Compound, Symmetry, Method, Result
AlIrRuTi, "F4̄3m, #216", DFT (r2SCAN), √⟨u²⟩ per Cartesian component for Ti at 0 K 0.037 Å; √⟨u²⟩ per Cartesian component for Ru at 0 K 0.030 Å; √⟨u²⟩ per Cartesian component for Ir at 0 K 0.026 Å; √⟨u²⟩ per Cartesian component for Al at 0 K 0.046 Å
FeO₆SrTe, "C2, #5", r²SCAN+U, √⟨u²⟩ per Cartesian component for Sr at 0 K 0.042 Å; √⟨u²⟩ per Cartesian component for Fe at 0 K 0.039 Å; √⟨u²⟩ per Cartesian component for Te at 0 K 0.031 Å; √⟨u²⟩ per Cartesian component for O at 0 K 0.058 Å
Cr₄F₁₁O, "C2, #5", r²SCAN+U, √⟨u²⟩ per Cartesian component for Cr at 0 K 0.037 Å; √⟨u²⟩ per Cartesian component for O at 0 K 0.059 Å; √⟨u²⟩ per Cartesian component for F at 0 K 0.059 Å
C₂CaO₆V, "R3̄, #148", r²SCAN+U, √⟨u²⟩ per Cartesian component for Ca at 0 K 0.049 Å; √⟨u²⟩ per Cartesian component for V at 0 K 0.041 Å; √⟨u²⟩ per Cartesian component for C at 0 K 0.051 Å; √⟨u²⟩ per Cartesian component for O at 0 K 0.060 Å
F₄MgMn, "P2₁/c, #14", r²SCAN+U, √⟨u²⟩ per Cartesian component for Mg at 0 K 0.051 Å; √⟨u²⟩ per Cartesian component for Mn at 0 K 0.045 Å; √⟨u²⟩ per Cartesian component for F at 0 K 0.063 Å
Cu3VTe3S, R3m, DFT (r2SCAN), √⟨u²⟩ per Cartesian component for Cu at 0 K 0.049 Å; √⟨u²⟩ per Cartesian component for V at 0 K 0.041 Å; √⟨u²⟩ per Cartesian component for Te at 0 K 0.039 Å; √⟨u²⟩ per Cartesian component for S at 0 K 0.050 Å
Al(OH)3, P212121, DFT (r2SCAN), √⟨u²⟩ per Cartesian component for Al at 0 K 0.043 Å; √⟨u²⟩ per Cartesian component for O at 0 K 0.054 Å; √⟨u²⟩ per Cartesian component for H at 0 K 0.124 Å
ordered InSb₀.₂₅As₀.₇₅, "P4̄3m, #215", r²SCAN+rVV10, √⟨u²⟩ per Cartesian component for In at 0 K 0.043 Å; √⟨u²⟩ per Cartesian component for Sb at 0 K 0.039 Å; √⟨u²⟩ per Cartesian component for As at 0 K 0.043 Å